Computed values

ωB97M-V//ωB97X-D3(BJ) gives gaseous Hf(EtCp) (name: (ethylcyclopentadienyl)hafnium) (remark: not checked against measurements; a ground state's spin is unsure) an adiabatic EA of 0.22 eV and an anion vertical electron detachment energy (VEDE) of 0.21 eV.
HSE06 predicts that an interstitial oxygen atom (O<sub>i</sub>) in wurtzite AlN (electrically neutral) has a smallest eigenvalue of the on-site force-constant matrix of O of 3.2 eV/Å², an intermediate principal on-site spring constant k<sub>mid</sub> of oxygen of 20.0 eV/Å² and an O self-force constant along the stiffest principal axis of 48.9 eV/Å².
r2SCAN-D4//ωB97X-D3(BJ) predicts that the process SiH<sub>3</sub>(g) + e⁻ → SiH<sub>2</sub>(g) + H⁺(g) + 2e⁻ (remark: not checked against measurements) has a thermodynamic threshold (T = 0 K) of 16.82 eV.
r2SCAN with semicore states predicts that an O atom (bonded to 2 In and 1 Ga at 1.87 to 2.10 Å) in amorphous In-Ga-Zn oxide (In:Ga:Zn = 2:1:1) (defect-free, quenched sample 6) (remark: such values missed their lab check; a learned potential made the glass) has a ¹⁷O C_Q of 4.74 MHz.
HSE06 gives chlorine substituting for oxygen in amorphous InGaZnO<sub>4</sub> generated with a cooling rate of 270 K/ps (parent site O, CN = 3: Ga 1.82 Å, In 2.14 Å, In 2.32 Å, Fermi level: CBM, references: ½Cl<sub>2</sub>, ½O<sub>2</sub>) (remark: a learned potential made the glass; not checked against measurements; one site in one model; includes a lasting rearrangement of the glass) an E<sub>form</sub>, charge state +1 of 1.49 eV and an E<sub>form</sub>, charge state -1 of 2.42 eV.
ωB97X-D3(BJ) gives the gas-phase addition MoO2I2 + H2 → MoH(O)(OH)I2 a molar activation entropy from infinitely separated reactants along the singlet reaction path at 1 bar and 298 K of -111.3 J/(mol K) and a zero-point vibrational energy contribution to the enthalpy of activation from separated reactants along the singlet path of 10.6 kJ/mol.
HSE06 gives the platinum-nitrogen pair (PtSi–NSi) in diamond cubic Si (charge 0, spin 1/2, about C1 symmetry, nucleus: Si with 4 Si at 2.35 to 2.37 Å, 5.96 Å from the atom with the most spin) (remark: this charge is never the stable one; the isotropic part lacks core polarization) a ²⁹Si principal hyperfine coupling constant (smallest in magnitude) of -20.2 MHz, a ²⁹Si A-tensor principal component of second-largest magnitude of -20.7 MHz and a ²⁹Si principal hyperfine coupling constant of largest magnitude of -30.4 MHz.
transition-state theory on r2SCAN+rVV10 gives bis(cyclopentadienyl)ruthenium adsorbed on a full inhibitor layer of trimethoxy(propyl)silane (bound by Si(nPr)(OMe)3 + H* → SiC5H13O2* + CH4O; 2.8 per nm²) on a-SiO<sub>2</sub> with a surface OH coverage of 4.1 per nm² (in-plane cell area 1.45 nm²) (remark: not checked against measurements; one patch of a glass that a learned potential made; the slab has a lower form; with estimated vibrations) an Arrhenius activation energy of molecular desorption at 250 °C of 0.40 eV, a log₁₀ of the Arrhenius prefactor for desorption of the intact molecule, in s⁻¹, at 250 °C of 16.3, a log10 of the rate constant for non-dissociative desorption in s⁻¹ at 150 °C of 11.5, a log10 of the rate constant for non-dissociative desorption in s⁻¹ at 250 °C of 12.5 and a log10 of the rate constant for non-dissociative desorption in s⁻¹ at 350 °C of 13.1.